RhGeTe (Pbca), self-trapped hole
functional: r²SCAN
remark: no self-trapped carrier was found
trapping energy: 0.00 eV

alpha-Zr(HPO4)2·H2O, self-trapped hole polaron
functional: r2SCAN+rVV10
remark: The perfect crystal gains by a distortion that a defect or a carrier set off in another calculation, so it is probably unstable at 0 K, and these numbers are for the undistorted form
trapping energy: 1.23 eV
level above valence band: 3.30 eV
distortion energy: 2.07 eV
hopping barrier: 0.38 eV